{"compound": "GaBP2", "space_group": "R3m", "method": "DFT-PBEsol", "remark": "doubtful: the gap is so narrow that the bands may be inverted", "hole eff. mass (directional harmonic avg.) [m_e]": 0.260}
{"compound": "monoclinic Sc₃In₂YN₆", "space_group": "P2/m, monoclinic", "method": "DFT (LDA)", "remark": "doubtful", "hole eff. mass (directional harmonic avg.) [m_e]": 0.639}
{"compound": "trigonal InSiCN", "space_group": "P3m1, trigonal", "method": "DFT-PBEsol", "hole eff. mass (directional harmonic avg.) [m_e]": 0.531, "GH [GPa]": 99.23, "VRH-averaged elastic modulus E [GPa]": 249.9, "c11 [GPa]": 312.7, "c12 [GPa]": 97.21}
{"compound": "Zn2Cd2STe3", "space_group": "C2", "method": "r2SCAN+D4+SOC", "hole eff. mass (directional harmonic avg.) [m_e]": 0.218, "E_mix (ref. Zn₄STe₃ and Cd₄STe₃, both I-42m) [meV atom⁻¹]": 3.252}